Computed values

DFT (PBEsol) gives the neutral point defect $\mathrm{Al_{Yb}}$ in YbGa$_{2}$Al$_{2}$ in I4/mmm (25-atom cell, from the pure elements) an energy of formation of 2.84 eV.